DFT results

## clean 2×1-reconstructed Si(001) surface, band of the bend of SiH bonded to three Si (2 modes per cell) at the reacting site after the step GeH4(g) → GeH3* + H* (at neighbouring atoms of two dimers in one row (bare Si and bare Ge)), 2.4 nm² supercell
r2SCAN+rVV10 results
remark: not checked against measurements; this method's intensities are noisy on Si and Ge, and weak ones by twofold or more; the product may have lower forms
infrared intensity (per cell, field normal to the surface): 0.0 km/mol

## alpha-cristobalite SiO<sub>2</sub> (101) surface carrying 4.9 × 10¹⁴ NH<sub>2</sub>/cm², band of the symmetric Si-C stretch of CH3 bonded to Si (mixed with the bend of NH bonded to two Si; one mode per cell) at the reacting site after the step N-H* + SiMe3(NMe2) → N-SiMe3* + HNMe2, 1.6 nm² supercell
r2SCAN+rVV10 results
remark: not checked against measurements; one of several forms of this termination; the product may have lower forms; less sure, as it couples to atoms that were held
infrared intensity (per cell, field normal to the surface): 4.0 km/mol